Computed values

Formula & Case & Functional & Remark & Result \\
\hline
amorphous InGaZnO$_{4}$ quenched at 270 K/ps & In atom (bonded to 6 O; 3.65 Å from the defect) at interstitial H (charge +1; as a hydroxyl; nearest metals Zn at 2.6 Å, Zn at 2.6 Å, Zn at 2.7 Å, In at 2.9 Å and Ga at 3.1 Å) & r2SCAN & such values missed their lab check, which had only other elements; a learned potential made the glass & quadrupole coupling C_Q of ¹¹⁵In 231 MHz; field-gradient asymmetry η 0.54 \\
amorphous 10:1:1 indium-gallium-zinc oxide & In atom (bonded to 6 O; 3.09 Å from the defect) at interstitial H (charge -1; as H on metal; nearest metals In at 1.8 Å, In at 2.7 Å, In at 2.7 Å, In at 3.1 Å and In at 3.1 Å) & LAK on r²SCAN geometries & such values missed their lab check, which had only other elements; a learned potential made the glass; usually not the lowest form at this charge & quadrupole coupling C_Q of ¹¹⁵In -222 MHz \\
amorphous 1:2:1 indium-gallium-zinc oxide & In atom (bonded to 5 O at 2.05 to 2.21 Å), defect-free quenched configuration #4 & r2SCAN & such values missed their lab check, which had only other elements; a learned potential made the glass & quadrupole coupling C_Q of ¹¹⁵In 331 MHz; field-gradient asymmetry η 0.53 \\
amorphous In-Ga-Zn oxide (In:Ga:Zn = 5:1:6) & In atom (bonded to 5 O; 2.79 Å from the defect) at an O vacancy holding two H (charge +2; as one H on metal and a hydroxyl; the missing O was bonded to 1 In, 1 Ga and 1 Zn; nearest metals Zn at 1.7 Å, Ga at 2.0 Å, In at 2.8 Å, Zn at 3.3 Å and Zn at 3.3 Å) & r2SCAN & such values missed their lab check, which had only other elements; a learned potential made the glass & quadrupole coupling C_Q of ¹¹⁵In 241 MHz; field-gradient asymmetry η 0.63 \\
amorphous In-Zn oxide (In:Zn = 1:1) & In atom (bonded to 5 O at 2.13 to 2.22 Å), defect-free, quenched sample 4 & r2SCAN & such values missed their lab check, which had only other elements; a learned potential made the glass & quadrupole coupling C_Q of ¹¹⁵In 244 MHz; field-gradient asymmetry η 0.62 \\
In$_{2}$O$_{3}$ (amorphous) & In atom (bonded to 6 O at 2.10 to 2.30 Å) (the higher in coupling of 2 such), defect-free quenched configuration #1 & HSE06 on r²SCAN geometries & such values missed their lab check, which had only other elements; a learned potential made the glass & quadrupole coupling C_Q of ¹¹⁵In 190 MHz \\
amorphous In-Ga-Zn oxide (In:Ga:Zn = 5:1:3) & In atom (bonded to 6 O at 2.11 to 2.35 Å) (the highest in coupling of 3 such), defect-free, quenched sample 1 & HSE06 on r²SCAN geometries & such values missed their lab check, which had only other elements; a learned potential made the glass & quadrupole coupling C_Q of ¹¹⁵In 230 MHz \\
amorphous In-Ga oxide (In:Ga = 3:1) & In atom (bonded to 6 O at 2.11 to 2.61 Å), defect-free, quenched sample 4 & r2SCAN & such values missed their lab check, which had only other elements; a learned potential made the glass & quadrupole coupling C_Q of ¹¹⁵In 264 MHz; field-gradient asymmetry η 0.11 \\